ZnSeO3 [Pbca], (010) surface, ending in O over ZnO | DFT (r2SCAN) | specific surface energy: 0.53 J m⁻²
rock-salt RbF [Fm-3m], (110) surface, ending in half a plane of RbF over RbF, from the bulk band edges | DFT (r2SCAN) | E_vac − E_VBM: 6.25 eV
GaAlP2 [R3m], C on P's site, site 3a at 0 0 0.12 | hybrid DFT (HSE06) | E(0/−1) - E_VBM: 0.07 eV | E_CBM - E(0/−1): 2.19 eV
PdCoZnO4 [Imma] | DFT (r2SCAN) | enthalpy of formation: -1.08 eV per atom
niobium monoarsenide [I4_1md], indium dissolved at low concentration | DFT (r2SCAN) (remark: it replaces As; with a chemical potential of -1.25 eV for the replaced atom) | impurity solution energy relative to its pure element: 2.07 eV
LaPS4 [I4_1/acd], N_S center, 32g site at (0.07, 0.0, 0.84) | hybrid DFT (HSE06) | E(+1/0) - E_VBM: 0.50 eV | E_CBM - E(+1/0): 3.03 eV | E(0/−1) - E_VBM: 0.75 eV | E_CBM - E(0/−1): 2.78 eV
Cu2HgSnTe4 [I-42m], (001) surface, ending in half a plane of Cu over 2 Te | r2SCAN+rVV10 | perpendicular relaxation of the outermost copper atoms away from the slab's central plane: -1.29 Å
monoclinic hafnium(IV) oxide [P2_1/c], nearest-neighbor H_i–Al_Hf pair | PBE0 | E(+1/0) - E_VBM: 0.85 eV | E(0/−2) - E_VBM: 4.82 eV